First-principles data

SnIn3 (space group Cmmm) ((010) plane strained biaxially by +1.5%, remaining dimensions unchanged) was studied in DFT-PBE, where its mean distance to the nearest neighbour equals 3.381 Å, its shortest distance from In to its first shell of neighbours equals 3.381 Å and its longest distance from In to its first shell of neighbours equals 3.661 Å. Within DFT-PBEsol, NiSe (nickel selenide) (space group Cmcm) (at the lattice parameters of VSe) is found to have a mean distance to the nearest neighbour of 2.478 Å and a mean distance from the Ni site to its 6 nearest neighbours of 2.561 Å.